Task: estimate the TASK result for a vacancy on the Si site near the SiO<sub>2</sub>-on-4H-SiC(11-20) interface (3.8 Å into the 4H-SiC from interface 1, at a site bonded to 4 C) (remark: one site in one model; the defect moves or rebonds away from this site; the same calculation in HSE06 missed its lab check).
Answer: effective Hubbard correlation energy U of the defect at charge +1 0.92 eV, effective Hubbard correlation energy U of the defect at charge 0 -0.85 eV and effective Hubbard correlation energy U of the defect at charge -1 1.04 eV

Q: What does ωB97M-V//r²SCAN+rVV10 with a CCSD(T) cluster correction give for the reaction SiH2Cl2(g) + Cl* → H* + SiHCl3(g) (exchange with a surface group; the two bonds swap partners) at a surface Sn atom next to Ge on Cl-covered Ge(001)-2×1 (2.56 nm² cell) (remark: not checked against measurements)?
A: The adsorption energy of the reactant before it reacts (negative values mean binding) is -0.31 eV, the reaction energy from separated reactants to separated products is -0.18 eV, the reaction energy excluding product desorption (separated reactants to adsorbed products) is -0.53 eV and the product desorption energy is 0.36 eV.

Task: estimate the hybrid DFT (HSE06) result for the P-B pair (P<sub>Si</sub>–B<sub>Si</sub>) in sinoite (disilicon dinitride oxide) (charge -1, spin 1/2, about C1 symmetry, nucleus: O with 1 Si at 1.63 Å and 1 P at 1.65 Å, 1.65 Å from the atom with the most spin) (remark: this charge is never the stable one).
Answer: ¹⁷O Fermi contact term -127 MHz, A<sub>dip</sub>(¹⁷O) (A∥ = A<sub>iso</sub> + 2A_dip) -14.7 MHz, ¹⁷O quadrupolar coupling constant C<sub>Q</sub> -7.16 MHz, η<sub>EFG</sub> 0.44, Voronoi spin population of the atom 0.110 electrons and l = 0 projected spin population in the atom's PAW sphere 0.014 electrons

Q: What does rev-vdW-DF2 give for the band of the Hf-O stretch of OH bonded to Hf (one mode per cell) at the reacting site after the step Hf-O-H* + AlMe3 → Hf-O-AlMe2* + CH4 (earlier: HfCl4 binds at O-H and loses Cl as HCl, then H2O replaces the grafted group's Cl with OH, releasing HCl (three times)) on α-cristobalite SiO<sub>2</sub>(101) with a single-silanol density of 4.9 nm⁻² (1.6 nm² cell) (remark: such values missed their lab check in r2SCAN+rVV10; the product may have lower forms; less sure, as it couples to atoms that were held)?
A: The harmonic vibrational wavenumber ν̃ is 604 cm^-1.